We ran RPBE ΔSCF on r2SCAN+rVV10 geometries on an O atom (bonded to Mo, and to Ti of the surface) of intact adsorbed MoOCl4 on clean (001) face of TiSi2 in the C54 structure (adsorbed at an areal density of 0.64/nm²) (remark: not checked against measurements; the thin slab distorts; the surface is metastable, as it has a lower form; partly dissociated, with a bond stretched by over 18%; at best metastable, as a reacted form is lower) and found that its ΔBE(O 1s) vs. O bonded to Mo in MoOCl4(g) (adsorbate-free surface work function Φ added) is -5.90 eV. When an O atom (bonded to H and C) of gaseous trifluoroacetic acid (CF3COOH) (isolated molecule) is calculated with CCSD(T) with a fixed core hole on r2SCAN+rVV10 geometries, the XPS chemical shift of O 1s vs. O bonded to 2 H in H2O(g) is 1.49 eV. We ran PBEsol ΔSCF on r2SCAN+rVV10 geometries on an O atom (in C2H7O3Si; bonded to C and Si; accepting an H bond from O) of the adsorbed product of the step O-Si(OMe)3* + H2O → O-Si(OH)(OMe)2* + MeOH (earlier: Si(OMe)4 binds at O-H and loses OMe as MeOH) on amorphous SiO2 with 4.1 OH per nm² (coverage 0.69 per nm²) (remark: not checked against measurements; one small patch, and a learned potential made the glass; the surface is metastable, as it has a lower form; the product may have lower forms) and found that its core-level O 1s binding-energy shift (relative to O bonded to C and Si in gaseous Si(OMe)4) is 0.32 eV. We ran HSE06 ΔSCF on an O atom (bonded to 2 Si at 1.61 to 1.65 Å with an angle of 143°; 4.2 Å from the defect's centre; 0.6 Å into the amorphous SiO2 from the Si0.75Ge0.25/SiO2 interface at the channel's upper face) at a Si vacancy with added H (charge -1; 2.6 Å into the Si0.75Ge0.25 from the Si0.75Ge0.25/SiO2 interface at the channel's upper face) in a stack of HfO2/SiO2/strained-Si0.75Ge0.25(001) stack (Si in-plane lattice parameter) (remark: atoms' shifts narrowly missed their lab check; one small model of the interface; the alloy is an ordered stand-in) and found that its ΔEB(O 1s) relative to the average inside the defect-free amorphous SiO2 on the upper channel surface is -0.89 eV.